First-principles data

Task: estimate the PET-OMat-S (machine-learned potential) result for trigonal Au2AgGa2 (space group P-3m1).
Answer: G_Hill 9.17 GPa, Hill Young's modulus E_H 26.47 GPa, elastic constant C11 94.99 GPa, elastic constant C12 83.05 GPa, elastic constant C13 65.24 GPa and elastic constant C33 86.13 GPa

Task: estimate the PET-OMat-S (machine-learned potential) result for Nb2VW (space group Fm-3m).
Answer: G_Hill 23.54 GPa, Hill Young's modulus E_H 67.83 GPa, elastic constant C11 265.1 GPa, elastic constant C12 155.0 GPa, elastic constant C44 12.21 GPa and ν_VRH 0.441

Task: estimate the PET-OMat-S (machine-learned potential) result for tetragonal Hf2Au3Ag (space group P4mm).
Answer: G_Hill 37.94 GPa, Hill Young's modulus E_H 104.7 GPa, elastic constant C11 162.8 GPa, elastic constant C12 150.8 GPa, elastic constant C13 107.0 GPa and elastic constant C33 249.9 GPa

Q: What does PET-OMAD-S (machine-learned potential) give for monoclinic SnPbGe7Si (space group Cm)?
A: The G_Hill is 29.16 GPa, the Hill Young's modulus E_H is 74.51 GPa, the maximum zone-centre vibrational frequency of the computational cell is 348.8 cm⁻¹, the alloy formation enthalpy from the Imm2 parent compounds Sn2Ge7Si and Pb2Ge7Si is 0.816 meV per atom, the ν_VRH is 0.277 and the polycrystalline P-wave velocity is 4.078 km s⁻¹.

Task: estimate the MACE-MPA-0 (machine-learned potential) result for trigonal BaLaZn2In2 (space group P-3m1).
Answer: G_Hill 21.98 GPa, Hill Young's modulus E_H 53.65 GPa, maximum zone-centre vibrational frequency of the computational cell 149.8 cm⁻¹, ν_VRH 0.220, polycrystalline P-wave velocity 3.177 km s⁻¹ and S-wave velocity of the polycrystalline material 1.903 km s⁻¹

Task: estimate the PET-OMAD-S (machine-learned potential) result for rhombohedral AlBAsSb (space group R3m).
Answer: G_Hill 23.25 GPa, Hill Young's modulus E_H 61.75 GPa, elastic constant C11 73.75 GPa, elastic constant C12 32.36 GPa, elastic constant C13 71.43 GPa and elastic constant C33 150.3 GPa

Q: What does SevenNet-0 (machine-learned potential) give for tetragonal PtPd5As (space group P4/mmm)?
A: The G_Hill is 38.64 GPa, the Hill Young's modulus E_H is 107.3 GPa, the elastic constant C11 is 194.8 GPa, the elastic constant C12 is 140.1 GPa, the elastic constant C13 is 144.4 GPa and the elastic constant C33 is 191.8 GPa.

Q: What does LDA give for rhombohedral In2As2STe5 (space group R3m)?
A: The G_Hill is 14.04 GPa, the Hill Young's modulus E_H is 37.92 GPa, the elastic constant C11 is 86.96 GPa, the elastic constant C12 is 36.23 GPa, the elastic constant C13 is 31.55 GPa and the elastic constant C33 is 40.44 GPa.

Task: estimate the PBEsol result for Lu3CuAg2O6 (space group C2/m).
Answer: G_Hill 34.61 GPa, Hill Young's modulus E_H 95.14 GPa, maximum zone-centre vibrational frequency of the computational cell 638.4 cm⁻¹, alloy formation enthalpy from the R-3m parent compounds LuCuO2 and LuAgO2 13.30 meV per atom, ν_VRH 0.374 and polycrystalline P-wave velocity 4.559 km s⁻¹

Q: What does PET-MAD-S 1.6 (machine-learned potential) give for rhombohedral Mg2CdSnS4 (space group R3m)?
A: The G_Hill is 38.24 GPa, the Hill Young's modulus E_H is 97.55 GPa, the elastic constant C11 is 120.1 GPa, the elastic constant C12 is 44.64 GPa, the elastic constant C13 is 48.20 GPa and the elastic constant C33 is 130.6 GPa.

Task: estimate the SevenNet-l3i5 (machine-learned potential) result for monoclinic Cd2Zn4SOTe4 (space group C2).
Answer: G_Hill 15.87 GPa, Hill Young's modulus E_H 42.94 GPa, maximum zone-centre vibrational frequency of the computational cell 369.3 cm⁻¹, alloy formation enthalpy from the Imm2 parent compounds CdZn2STe2 and CdZn2OTe2 -3.284 meV per atom, ν_VRH 0.353 and polycrystalline P-wave velocity 3.563 km s⁻¹

Q: What does PET-OMat-S (machine-learned potential) give for NbMoRh2Al4 (space group P-4m2)?
A: The G_Hill is 33.10 GPa, the Hill Young's modulus E_H is 92.71 GPa, the elastic constant C11 is 175.7 GPa, the elastic constant C12 is 169.1 GPa, the elastic constant C13 is 122.7 GPa and the elastic constant C33 is 214.9 GPa.

Q: What does PET-OMAD-S (machine-learned potential) give for InGa2AlSb4 (space group Cm)?
A: The G_Hill is 24.87 GPa, the Hill Young's modulus E_H is 63.53 GPa, the ν_VRH is 0.277, the calculated Vickers hardness (empirical relation) is 3.755 GPa, the polycrystalline P-wave velocity is 3.903 km s⁻¹ and the S-wave velocity of the polycrystalline material is 2.166 km s⁻¹.

When Pd (Fm-3m) is measured, the shear modulus is 48.3 GPa, the Young's modulus is 117 GPa (99.5% purity) and the transverse speed of sound is 1.958 km/s (298 K, quasi-isotropic). When Pd (cubic, Fm-3m) is measured, the longitudinal speed of sound is 4.64 km/s (0 K). When Pd (fcc, Fm-3m) is measured, the Poisson's ratio is 0.39.
Q: What does PET-OMAD-S (machine-learned potential) give for rhombohedral palladium (Pd) (space group R-3m)?
A: The G_Hill is 32.07 GPa, the Hill Young's modulus E_H is 91.26 GPa, the energy relative to the face-centred cubic (fcc) structure is 18.70 meV per atom, the ν_VRH is 0.423, the polycrystalline P-wave velocity is 4.450 km s⁻¹ and the S-wave velocity of the polycrystalline material is 1.627 km s⁻¹.

Q: What does PET-OMat-S (machine-learned potential) give for tetragonal LaRhSiN (space group P4/nmm)?
A: The G_Hill is 69.65 GPa, the Hill Young's modulus E_H is 179.6 GPa, the elastic constant C11 is 192.2 GPa, the elastic constant C12 is 104.8 GPa, the elastic constant C13 is 104.5 GPa and the elastic constant C33 is 285.2 GPa.

Task: estimate the MACE-MPA-0 (machine-learned potential) result for Ga4Se3S2 (space group C2/m).
Answer: G_Hill 24.05 GPa, Hill Young's modulus E_H 61.78 GPa, ν_VRH 0.284, polycrystalline P-wave velocity 4.011 km s⁻¹, S-wave velocity of the polycrystalline material 2.201 km s⁻¹ and Debye temperature Θ_D from the average sound velocity 262.5 K

Q: What does PBEsol give for monoclinic Sr2ScNbO6 (space group C2/m)?
A: The G_Hill is 67.14 GPa, the Hill Young's modulus E_H is 176.8 GPa, the ν_VRH is 0.316, the polycrystalline P-wave velocity is 6.905 km s⁻¹ and the S-wave velocity of the polycrystalline material is 3.578 km s⁻¹.

Q: What does PET-OMat-S (machine-learned potential) give for orthorhombic CaEuPdPtGe6 (space group Amm2)?
A: The G_Hill is 22.68 GPa, the Hill Young's modulus E_H is 61.91 GPa, the maximum zone-centre vibrational frequency of the computational cell is 240.8 cm⁻¹, the alloy formation enthalpy from the Amm2 parent compounds Eu2PdPtGe6 and Ca2PdPtGe6 is 0.902 meV per atom, the ν_VRH is 0.365 and the polycrystalline P-wave velocity is 3.764 km s⁻¹.

Task: estimate the SevenNet-0 (machine-learned potential) result for LuWF6 (space group Fm-3m).
Answer: G_Hill 25.38 GPa, Hill Young's modulus E_H 68.63 GPa, elastic constant C11 189.3 GPa, elastic constant C12 21.27 GPa, elastic constant C44 7.91 GPa and ν_VRH 0.352

Q: What does MACE-MPA-0 (machine-learned potential) give for K2NaOBr (space group P4/mmm)?
A: The G_Hill is 15.89 GPa, the Hill Young's modulus E_H is 39.60 GPa, the elastic constant C11 is 41.07 GPa, the elastic constant C12 is 14.52 GPa, the elastic constant C13 is 15.43 GPa and the elastic constant C33 is 65.88 GPa.

Task: estimate the PET-MAD-S 1.6 (machine-learned potential) result for orthorhombic MoWB (space group Cmcm).
Answer: G_Hill 133.4 GPa, Hill Young's modulus E_H 336.4 GPa, ν_VRH 0.261, polycrystalline P-wave velocity 5.599 km s⁻¹, S-wave velocity of the polycrystalline material 3.186 km s⁻¹ and Debye temperature Θ_D from the average sound velocity 457.6 K

Task: estimate the MACE-MPA-0 (machine-learned potential) result for In3Ga2P2Sb3 (space group C2).
Answer: G_Hill 23.81 GPa, Hill Young's modulus E_H 61.80 GPa, ν_VRH 0.298, calculated Vickers hardness (empirical relation) 3.595 GPa, polycrystalline P-wave velocity 4.002 km s⁻¹ and S-wave velocity of the polycrystalline material 2.147 km s⁻¹

Q: What does PET-MAD-S 1.6 (machine-learned potential) give for tetragonal BaAl2AuZn (space group I4mm)?
A: The G_Hill is 31.76 GPa, the Hill Young's modulus E_H is 80.81 GPa, the elastic constant C11 is 110.7 GPa, the elastic constant C12 is 22.80 GPa, the elastic constant C13 is 45.78 GPa and the elastic constant C33 is 81.75 GPa.

Task: estimate the PET-MAD-S 1.6 (machine-learned potential) result for orthorhombic Cu2HgSiSe2Te2 (space group Fmm2).
Answer: G_Hill 23.05 GPa, Hill Young's modulus E_H 60.96 GPa, ν_VRH 0.322, polycrystalline P-wave velocity 3.733 km s⁻¹, S-wave velocity of the polycrystalline material 1.912 km s⁻¹ and Debye temperature Θ_D from the average sound velocity 217.2 K